Calculated properties

HSE06 (relaxed in HSE06) + transition-state theory with r2SCAN prefactors gives interstitial H in amorphous InGaZnO4 of low density (4.75 g/cm³) (remark: a learned potential made the glass; the activation energy is too high, to judge by measurements) a sample-to-sample σ of the diffusion activation energy Ea(D), charge +1, temperature range 100–400 °C of 0.23 eV.